First-principles data

Crystal & Space group & Theory & Remark & Result & experiment \\
\hline
L12 AlCu3 & Pm-3m & PET-OMat-S (machine-learned potential) & - & Hill shear modulus 46.47 GPa; VRH Young's modulus 123.5 GPa; mixing enthalpy (reference states: Al and Cu, both in space group Fm$\bar{3}$m) -183.6 meV per atom; Poisson's ratio (Voigt–Reuss–Hill average) 0.329; polycrystalline longitudinal sound velocity 5.003 km/s; polycrystalline transverse sound velocity 2.527 km/s & AlCu3 (bcc, Im-3m): Young's modulus = 81.4 GPa (polycrystal, 873 K) \\
VW2SiGe5 & Cm & MACE-MPA-0 (machine-learned potential) & - & Hill shear modulus 128.3 GPa; VRH Young's modulus 304.0 GPa; highest zone-center phonon frequency of the computed cell 298.9 cm^-1; excess enthalpy over a mechanical mixture of C2/m VW$_{2}$Si$_{6}$ and C2/m VW$_{2}$Ge$_{6}$ 10.90 meV per atom; Poisson's ratio (Voigt–Reuss–Hill average) 0.184; polycrystalline longitudinal sound velocity 5.745 km/s & - \\
VTaC & P3m1 & MACE-MPA-0 (machine-learned potential) & - & Hill shear modulus 103.0 GPa; VRH Young's modulus 271.3 GPa; single-crystal elastic constant C11 412.3 GPa; single-crystal elastic constant C12 141.1 GPa; single-crystal elastic constant C13 168.6 GPa; single-crystal elastic constant C33 454.5 GPa & - \\
Hg4SeS3 & Pmm2 & DFT-PBEsol & doubtful & Hill shear modulus 13.98 GPa; VRH Young's modulus 38.81 GPa; Poisson's ratio (Voigt–Reuss–Hill average) 0.388; polycrystalline longitudinal sound velocity 3.146 km/s; polycrystalline transverse sound velocity 1.348 km/s; θ$_{D}$ from the mean sound velocity 152.4 K & - \\
In2PSb & R3m & MACE-MPA-0 (machine-learned potential) & - & Hill shear modulus 18.27 GPa; VRH Young's modulus 48.64 GPa; single-crystal elastic constant C11 80.55 GPa; single-crystal elastic constant C12 36.45 GPa; single-crystal elastic constant C13 30.98 GPa; single-crystal elastic constant C33 74.41 GPa & - \\
Cd$_{3}$Mg$_{3}$Te$_{5}$Se & Cm & PET-OMat-S (machine-learned potential) & - & Hill shear modulus 12.89 GPa; VRH Young's modulus 34.57 GPa; highest zone-center phonon frequency of the computed cell 253.6 cm^-1; excess enthalpy over a mechanical mixture of P31m Cd$_{6}$Te$_{5}$Se and P31m Mg$_{6}$Te$_{5}$Se 8.814 meV per atom; Poisson's ratio (Voigt–Reuss–Hill average) 0.341; polycrystalline longitudinal sound velocity 3.421 km/s & - \\
Ta$_{5}$Sb$_{3}$As & Cm & PET-OMAD-S (machine-learned potential) & - & Hill shear modulus 66.58 GPa; VRH Young's modulus 167.6 GPa; highest zone-center phonon frequency of the computed cell 239.7 cm^-1; excess enthalpy over a mechanical mixture of I4/m Ta$_{5}$As$_{4}$ and I4/m Ta$_{5}$Sb$_{4}$ 1.817 meV per atom; Poisson's ratio (Voigt–Reuss–Hill average) 0.259; polycrystalline longitudinal sound velocity 4.049 km/s & - \\
TaNbVN3 & P3m1 & PET-OMAD-S (machine-learned potential) & - & Hill shear modulus 206.7 GPa; VRH Young's modulus 507.2 GPa; single-crystal elastic constant C11 558.4 GPa; single-crystal elastic constant C12 169.0 GPa; single-crystal elastic constant C13 153.1 GPa; single-crystal elastic constant C33 733.8 GPa & - \\
W$_{6}$Ta & C2/m & EAM (force field) & - & Hill shear modulus 141.8 GPa; VRH Young's modulus 365.6 GPa; Poisson's ratio (Voigt–Reuss–Hill average) 0.289; polycrystalline longitudinal sound velocity 5.024 km/s; polycrystalline transverse sound velocity 2.738 km/s; θ$_{D}$ from the mean sound velocity 360.1 K & - \\
Nb3NiZn & I4mm & PET-OMat-S (machine-learned potential) & - & Hill shear modulus 44.79 GPa; VRH Young's modulus 122.5 GPa; single-crystal elastic constant C11 199.9 GPa; single-crystal elastic constant C12 133.8 GPa; single-crystal elastic constant C13 123.8 GPa; single-crystal elastic constant C33 229.8 GPa & - \\
Al$_{3}$GaIn$_{2}$P$_{6}$ & P31m & SevenNet-0 (machine-learned potential) & - & Hill shear modulus 32.18 GPa; VRH Young's modulus 84.50 GPa; single-crystal elastic constant C11 119.4 GPa; single-crystal elastic constant C12 56.25 GPa; single-crystal elastic constant C13 47.97 GPa; single-crystal elastic constant C33 134.0 GPa & - \\
CdZnLi$_{2}$P$_{2}$ & P$\bar{4}$m2 & PET-OMat-S (machine-learned potential) & - & Hill shear modulus 43.16 GPa; VRH Young's modulus 103.0 GPa; single-crystal elastic constant C11 115.3 GPa; single-crystal elastic constant C12 23.15 GPa; single-crystal elastic constant C13 29.44 GPa; single-crystal elastic constant C33 108.4 GPa & - \\